r²SCAN+rVV10 run on C10H18N2O5 (P21) finished: electrons per atom (filled shells, C 2p) = 2.6, band centre from the valence band top (filled shells, C 2p) = -4.56 eV, electrons per atom (filled shells, H 1s) = 0.6, band centre from the valence band top (filled shells, H 1s) = -5.17 eV, electrons per atom (filled shells, O 2p) = 4.7, band centre from the valence band top (filled shells, O 2p) = -2.93 eV
r2SCAN run on molybdenum chromium carbide (MoCrC) (No. 14) finished: mean Bader basin volume (Mo) = 14.2 Å³, mean Bader basin volume (Cr) = 10.5 Å³, mean Bader basin volume (C) = 9.9 Å³
r²SCAN+rVV10 run on francium thallium chloride (Fr3TlCl4) (No. 13) finished: mean Bader basin volume (Fr) = 44.3 Å³, mean Bader basin volume (Tl) = 35.1 Å³, mean Bader basin volume (Cl) = 37.8 Å³
r2SCAN run on magnesium zirconium nitride (MgZr2N) (No. 160) finished: absorption of a small sphere in water (400 to 700 nm) = 19 μm²/μm³, absorption of a small sphere in water (700 to 1350 nm) = 5.9 μm²/μm³
r2SCAN run on Mg8Pd2Ga (Cm) finished: states at the Fermi level = 0.28 per eV per atom
r2SCAN run on Sc2InGe (P21/m) finished: electrons per atom (filled shells, Sc 3d) = 1.8, band centre from the Fermi level (filled shells, Sc 3d) = -1.51 eV, electrons per atom (filled shells, In 5s) = 1.2, band centre from the Fermi level (filled shells, In 5s) = -5.64 eV, electrons per atom (filled shells, In 5p) = 2.4, band centre from the Fermi level (filled shells, In 5p) = -2.37 eV
r2SCAN run on cobalt platinum sulfide (Co5PtS8) (No. 216) finished: states at the Fermi level per eV per atom of its element (Co 3d) = 0.38, states at the Fermi level per eV per atom of its element (Pt 5d) = 0.78, states at the Fermi level per eV per atom of its element (S 3p) = 0.24
r²SCAN + SOC run on cesium cerium fluoride (CsCeF5) (No. 14) finished: r2SCAN gap with the coupling = 2.61 eV
r2SCAN run on Au4Sr2Ge3As (No. 115) finished: states at the Fermi level = 0.39 per eV per atom
r2SCAN run on La3NiZn3 intermetallic (No. 44) finished: field gradient Vzz (Ni) = 7.77 ×10²¹ V/m², field gradient's asymmetry (Ni) = 0.59, quadrupole coupling size (Ni) = 30.4 MHz, highest NQR line (Ni) = 16.1 MHz
r2SCAN run on strontium cerium tantalum nitride (Sr2CeTa2N6) (No. 139) finished: electrons per atom (filled shells, Ce 5d) = 1.5, band centre from the valence band top (filled shells, Ce 5d) = -3.12 eV, electrons per atom (filled shells, Ce 4f) = 1.0, band centre from the valence band top (filled shells, Ce 4f) = -1.18 eV, electrons per atom (filled shells, Ta 5d) = 2.8, band centre from the valence band top (filled shells, Ta 5d) = -3.33 eV
r²SCAN + SOC run on rubidium thallium tin oxide (Rb3Tl3SnO8) (No. 166) finished: valence spin splitting = 0.00 meV, valence spin splitting coefficient α = 0.00 eV Å, conduction spin splitting = 0.00 meV, conduction spin splitting coefficient α = 0.00 eV Å